DFT results

## monoclinic InGaZnO₄ (space group P2/m), S(O) defect, cation-ordered structure, O site coordinated by 1 Ga + 3 In, average distance 2.15 Å, total magnetic moment 1 μB for q = +5 and 0 μB for q = +4, metastable configuration for q = +4
DFT (r2SCAN) results
remark: it has rearranged away from the named sites; one charge is never the lowest (negative U); an unsure charge correction; one charge would lose its carrier to a band; this method missed its lab check
transition level above valence band (+5/+4): -0.62 eV
transition level below conduction band (+5/+4): 2.41 eV

## Mo(110) with adsorbed SiF₄
r²SCAN+rVV10//rev-vdW-DF2 results
remark: the same calculation in rev-vdW-DF2 missed its lab check on binding energies
harmonic free energy of adsorption at 10 Pa (200 °C): 0.75 eV
harmonic free energy of adsorption at 10 Pa (300 °C): 0.95 eV
harmonic free energy of adsorption at 10 Pa (400 °C): 1.16 eV

## CuAu-I ordered InGaAs₂ (space group P4̄m2), V(In) defect, total magnetic moment 1 μB for q = 0 and 2 μB for q = -1
hybrid DFT (HSE06) results
remark: a lower electronic state was found; such barriers missed their lab check, and real ones can be far lower
classical capture barrier from the configuration-coordinate curves (electron capture at charge 0): 0.03 eV
classical capture barrier from the configuration-coordinate curves (hole capture at charge -1): 0.02 eV

## the gas-phase reaction Si(OH)(OtBu)3 → Si(OH)(OtBu)2 + OtBu
a collision-limit estimate on ωB97M-V//PBE0-D3(BJ) results
remark: not checked against measurements
log10 of an upper bound on the high-pressure rate constant in s⁻¹ (200 °C): -37.9
log10 of an upper bound on the high-pressure rate constant in s⁻¹ (300 °C): -27.5
log10 of an upper bound on the high-pressure rate constant in s⁻¹ (400 °C): -20.3

## gaseous ScH2, name: scandium dihydride
r²SCAN-D4//ωB97X-D3(BJ) results
remark: not checked against measurements; a ground state's spin is unsure
adiabatic ionization energy: 6.72 eV

## Y-substituted wurtzite Al₀.₇₅Sc₀.₂₅N (8.33% cation-site substitution), (0001) film, in-plane biaxial strain -2%, a single quasi-random Al₃₂Sc₁₂Y₄N₄₈ configuration
r²SCAN+rVV10 results
effective coordination number of N: 3.7
mean bond length of N: 1.936 Å

## gaseous InF(OH)2⁻, doublet, anion of: fluorodihydroxoindium
ωB97X-D3(BJ) results
In-F distance: 2.049 Å
In-O distance (center to ligand): 2.069 Å
smallest F-In-O angle: 101 degrees
largest F-In-O angle: 110 degrees
O-In-O angle: 104 degrees

## CH₂OH(ads) → HCHO(ads) + H(ads) on Al-terminated Al₃Ti(110)
RPBE//rev-vdW-DF2 results
remark: not checked against measurements
reaction energy (each species adsorbed separately): 0.00 eV

## porous organosilicate glass (SiCOH) with two methyl groups to three Si (modelled as Si27C18O45H54), one CO molecule, at one cell's lowest site, centred 2.65 Å from the nearest atom of the undisturbed glass, closest contact O to H 2.78 Å, at rest
r²SCAN+rVV10 results
remark: the glass is a bond-switching model
harmonic wavenumber of the guest with the glass held still (highest mode): 2180 cm-1
harmonic wavenumber of the guest with the glass held still (2nd highest mode): 110 cm-1
harmonic wavenumber of the guest with the glass held still (3rd highest mode): 80 cm-1
harmonic wavenumber of the guest with the glass held still (4th highest mode): 80 cm-1
harmonic wavenumber of the guest with the glass held still (5th highest mode): 60 cm-1
harmonic wavenumber of the guest with the glass held still (6th highest mode): 30 cm-1

## surface-hydroxylated m-HfO₂(001) (7.6 OH_br/nm²), O atom (in ClMoO2; bonded to Mo) of the adsorbed product of the step O-H* + MoO2Cl2 → O-MoO2Cl* + HCl, surface concentration Γ = 0.95 nm⁻²
HSE06 ΔSCF on r²SCAN+rVV10 geometries results
remark: not checked against measurements; the product may have lower forms
core-level O 1s binding-energy shift (relative to O bonded to Mo in gaseous MoO2Cl2): -2.56 eV

## L12 Al3Sc(111) / 4 atomic planes of W2N (fcc metal with ordered N in half of its octahedral holes)(001) / L12 Al3Sc(111) junction, listed from the bottom up, matched at 3:5:3 surface cells, strained by up to 3.1%, close-packed rows parallel, the two leads twinned
LAK + Landauer transport results
remark: the same calculation in r2SCAN missed its lab check on sharp joins of pure metals; an idealized interface
specific resistance: 4.61 fΩ m²
mean electron reflection probability: 71.4 %
Landauer conductance per area: 0.1548 ×10¹⁵ S/m²

## Y-doped, O-deficient Pca2_1 HfO₂ with Y on 6.25% of cation sites and O vacancies on 1.56% (charge-compensating) plus 3.12% (uncompensated) of the O sites, 0 GPa, one Hf₃₀Y₂O₆₁ quasirandom supercell, spatially uniform +P to −P switching, tetragonal pathway
DFT (LDA) results
remark: not checked against measurements; an electronic state is unsure
switching barrier: 66.0 meV per formula unit
energy of the reversed state relative to the start, with the dopants left in place: 25.4 meV per formula unit
spontaneous polarization (half the charge switched along c): 52.7 μC/cm²

## gas-phase reaction NbH5 + H2O → NbH4(OH) + H2
r²SCAN-D4//PBE0-D3(BJ) results
remark: not checked against measurements
reaction enthalpy at 298 K: -199.0 kJ/mol

## single Zn-for-Ru substitution 4.3 Å under the terminating Al plane of RuAl(100)
rev-vdW-DF2 results
height of Zn above the clean surface's top atoms: -4.29 Å
displacement of Zn from the lattice site: 0.01 Å
distance from Zn to the nearest Al: 2.69 Å
distance from Zn to the nearest Ru: 2.92 Å
Bader charge of Zn: -0.38 e
largest displacement of a host atom: 0.11 Å

## reaction Pt(CH3C(O)CHC(CH2)O)(acac)* → Pt(acac)* + CH3C(O)CHC(CH2)O* on Si-terminated PtSi(011) (axes b < a < c), acac: acetylacetonate
rev-vdW-DF2 results
remark: this method puts whole depositions too far uphill
reaction energy (each species adsorbed separately): -1.25 eV

## clean W(110), reaction MoO2Cl2 → MoO2Cl* + Cl* at a full inhibitor layer of butylphosphonic acid (bound by BuPO3H2 → PC4H10O3* + ½ H2; 5.4 per nm²), A = 1.48 nm², P = 10 Pa
transition-state theory on optB88-vdW//r²SCAN+rVV10 results
remark: not checked against measurements; an inhibitor lifts off the surface, over an unknown barrier; from a constrained structure, not a true saddle; includes a rearrangement of the surface; the adsorbed precursor is ionized, so this holds only at about one per cell; the inhibitors move aside, over an unknown barrier; the top may be a constrained point on the way into the layer; with estimated vibrations
log10 of the rate constant of the reaction from the adsorbed state in s⁻¹ (400 °C): 0.6